First-principles data

- rock-salt CaO with 1 Ba for Ca in 16 formula units, stress-free: r2SCAN+rVV10 (remark: not checked against measurements) E − E(0.937 rock-salt CaO + 0.063 rock-salt BaO) 73.2 meV per formula unit